Calculated properties

Within r²SCAN, the neutral Ar interstitial in Ti3N (P6_322) (24-site supercell) is found to have a largest shift of a host atom of 0.172 Å.

Within r²SCAN, a neutral S interstitial in Li2CoGeS4 (Pc) (32-atom cell) is found to have a largest shift of a host atom of 0.928 Å.

A neutral Al interstitial in Ba3AlSn2O9 (P-3m1) (30-site supercell) was studied in r²SCAN, where its largest shift of a host atom equals 1.128 Å.

Within r²SCAN, a neutral Cd interstitial in Cd6S2Se3Te (Pm) (24-site supercell) is found to have a largest shift of a host atom of 0.202 Å.

Within r²SCAN, the neutral H interstitial in Zr5Ag (P4/mmm) (24-site supercell) is found to have a largest shift of a host atom of 0.023 Å.

Within r²SCAN+D3(BJ), a neutral Ti interstitial in ordered Hf0.2Ti0.8Se1.6Te0.4 (P-3m1) (45-site supercell) is found to have a largest shift of a host atom of 0.072 Å.

Within r²SCAN, a neutral C interstitial in La2ZnSi (P21/m) (32-atom cell) is found to have a largest shift of a host atom of 0.610 Å.

A neutral B interstitial in WB2 (R-3m) (36-site supercell) was studied in r²SCAN, where its largest shift of a host atom equals 0.081 Å.

Within HSE06, the neutral H interstitial in AlB6N7 (C2) (56-site supercell) is found to have a largest shift of a host atom of 0.416 Å.

Within r²SCAN, the neutral N interstitial in VRh3 (P6_3/mmc) (24-site supercell) is found to have a largest shift of a host atom of 0.133 Å.

A neutral Bi vacancy in Ra2CdBi2 (Ibam) (30-atom cell) was studied in r²SCAN, where its largest shift of a host atom equals 0.464 Å.

Within r²SCAN, a neutral H interstitial in Y2RhPt5 (Pbam) (32-atom cell) is found to have a largest shift of a host atom of 0.107 Å.

A neutral Cd interstitial in Cs2CaCd2O4 (C2/m) (27-site supercell) was studied in HSE06, where its largest shift of a host atom equals 0.524 Å.

Within r²SCAN, a neutral Ta interstitial in RbTaP2O8 (C2/m) (36-site supercell) is found to have a largest shift of a host atom of 1.979 Å.

Within r²SCAN, the neutral H interstitial in LaY4Se5 (R-3m) (30-site supercell) is found to have a largest shift of a host atom of 0.191 Å.

Within r²SCAN, a neutral Si monovacancy (site 2 of 5) in ordered Sn0.25Si1.25Ge0.5C (Pm) (24-site supercell) is found to have a largest shift of a host atom of 0.369 Å.

Within r²SCAN, a neutral Na interstitial in Cs2NaWF6 (Fm-3m) (30-atom cell) is found to have a largest shift of a host atom of 0.655 Å.

The neutral C interstitial in IrPd2Zn5 (I4/mmm) (32-site supercell) was studied in r²SCAN, where its largest shift of a host atom equals 0.228 Å.

Within r²SCAN, a neutral C interstitial in NbW3Mo2C3 (P3m1) (36-site supercell) is found to have a largest shift of a host atom of 0.165 Å.

The neutral C interstitial in MnPd3 (P6_3/mmc) (24-site supercell) was studied in r²SCAN, where its largest shift of a host atom equals 0.086 Å.

Within PBEsol, a neutral Li interstitial in Li2SnI4 (P-1) (35-site supercell) is found to have a largest shift of a host atom of 0.506 Å.

A neutral Ge interstitial in GeAl2O4 (Ama2) (42-site supercell) was studied in HSE06, where its largest shift of a host atom equals 0.730 Å.

A neutral Ge interstitial in BaRh6Ge4 (P-6m2) (33-site supercell) was studied in r²SCAN, where its largest shift of a host atom equals 0.474 Å.

The neutral F interstitial in SrRhO6I (P312) (27-site supercell) was studied in r²SCAN, where its largest shift of a host atom equals 0.498 Å.